Crystal & Case & Theory & Remark & Activation barrier (from the adsorbed state) [eV] & Transition-state energy (relative to the separated reactants) [eV] \\
\hline
amorphous TiO2 surface bearing 4.1 OH groups per nm² & reaction Mo(MeCp)(CO)2(NO) → Mo(CO)2(NO)* + MeCp* (Mo(MeCp)(CO)2(NO) = dicarbonyl(methylcyclopentadienyl)(nitrosyl)molybdenum), 1.46 nm² periodic slab model & rev-vdW-DF2//r2SCAN+rVV10 & r2SCAN+rVV10 missed its lab check on barriers; a lower path may exist; one patch of a glass that a learned potential made; the saddle may be that of another motion & 1.78 & 0.97 \\